DFT results

With hybrid DFT (HSE06), we obtain for ErSCl (Pmmn) (remark: 4f levels left out) a calculated smallest direct gap of 3.86 eV.